Task: estimate the HSE result for TaPt2Ag (space group I4/mmm) (on the lattice of HfPt2Ag).
Answer: density of electronic states g(E) within roughly 0.2 eV on either side of the Fermi level 0.366 states/eV per atom and average electron speed at the Fermi level 2.378 10⁵ m/s

Task: estimate the r²SCAN result for C49 ZrSi2 (biaxial ε∥ = -3%, (001) plane) (remark: without LO-TO splitting).
Answer: highest phonon wavenumber at q = 0 (without LO–TO splitting) 460 cm^-1

Task: estimate the RPA@r²SCAN result for CaVO2H (space group P4/mmm, tetragonal) (remark: not the ground state; doubtful).
Answer: E_form -2.09 eV atom⁻¹

Task: estimate the SCAN+rVV10 result for Hg2SSe (space group P3m1, trigonal).
Answer: E_form -0.17 eV atom⁻¹

Task: estimate the evGW0@PBEsol result for ScYO3 (space group R-3, rhombohedral) (with the lattice vectors of ScInO3).
Answer: computed bandgap energy 6.66 eV
Experiment gives ScYO3 (phase not stated) a band gap of 5.8 eV (film, co-sputtered on Ge).

Q: What does PBEsol+DMFT give for SiPdGe (space group P-62m, hexagonal)?
A: The long-time d-shell moment in the paramagnet (maximum over sites) is 0.010 μ_B, the largest instantaneous d-shell magnetic moment is 0.752 μ_B and the quasiparticle mass enhancement is 1.008.

Task: estimate the PET-OMAD-S (machine-learned potential) result for Cu2Al (space group P21/m, monoclinic).
Answer: volume 12.4 Å^3/atom

Q: What does r²SCAN give for Mg2Cd4S3Se3 (space group P3m1, trigonal) (at p = 3 GPa)?
A: The ΔV/V0 is -4.803 %.

Task: estimate the r²SCAN+rVV10 result for Ba2CuO2F (space group R-3m, rhombohedral).
Answer: average electron effective mass 1.12 m₀

Task: estimate the GGA-PBEsol result for CsPbSbBr6 (space group P312, trigonal).
Answer: ε∞ (isotropic average) 3.686, directionally averaged long-wavelength refractive index 1.920 and Δn (ne − no) -0.242

Q: What does HSE give for Sn8CSi (space group I-4)?
A: The Voigt–Reuss–Hill shear modulus is 35.96 GPa, the E_VRH is 89.06 GPa, the elastic modulus C11 is 97.11 GPa, the elastic modulus C12 is 31.50 GPa, the elastic modulus C13 is 40.30 GPa and the elastic modulus C33 is 92.44 GPa.

Task: estimate the MGGAC result for KMg4Sb3 (space group P4/mmm, tetragonal).
Answer: average electron effective mass 0.40 m₀

Task: estimate the r²SCAN+D3(BJ) result for MgThBr6 (space group P-31m, trigonal).
Answer: volume 34.5 Å^3/atom

Q: What does vdW-DF2 give for NbMo2Al9 (space group Fmmm, orthorhombic)?
A: The volume is 16.0 Å^3/atom.

Task: estimate the HSE result for Li2CO3 (space group P63/mcm, hexagonal).
Answer: unit-cell edge length a 4.592 angstrom, c lattice constant 5.316 angstrom, calculated density 2.528 g/cm^3 and ⟨dNN⟩ 1.569 angstrom
Experimentally, Li2CO3 (monoclinic, C2/c) has a density of 2.111 g/cm³.

Task: estimate the r²SCAN result for KMgRhH6 (space group F-43m, cubic).
Answer: calculated density 3.057 g/cm^3, ⟨dNN⟩ 1.852 angstrom, unit-cell edge length a 7.208 angstrom and K-site bond length averaged over the 12 nearest neighbours 2.553 angstrom